Compound; Symmetry; Theory; Result
Rb₂Ge₂Se₅; C2/c; r2SCAN+rVV10 shifted to the HSE06 gap; "refractive index at 589 nm at 17° to the c axis 2.38; index of refraction along b at a wavelength of 589 nm 2.42; refractive index at 589 nm for light polarized at 34° to a 2.44"
OsSr₃N₃; P6₃/m; r2SCAN; "calculated minimum vertical gap between the valence and conduction bands 0.20 eV; calculated E_g (with SOC) 0.13 eV"
Pt₃TiSc₂; Immm; r2SCAN; "average QTAIM charge of Sc 1.67 e; average QTAIM charge of Ti 1.61 e; average QTAIM charge of Pt -1.65 e"
C₁₄H₁₄N₄S₄; C2/c; r2SCAN+rVV10; "electron effective mass along the c axis 1.7 m_e; electron effective mass along the b axis 4.2 m_e; m_e* (⊥ bc) 21 m_e"